r2SCAN+rVV10 predicts that a surface Ir atom (bonded to 9 Ir, and to O of the adsorbate; 0.1 Å above the adsorbate-free surface's top heavy atom; one of 3 alike) beside intact adsorbed RuO4 on bare Ir(111) slab (coverage 0.98 per nm²) (remark: at best metastable, as a reacted form is lower) has a shortest Ir–Ir bond length of 2.71 Å, a largest bonded Ir–Ir distance of 2.78 Å and an Ir–O(ads) bond length of 1.90 Å.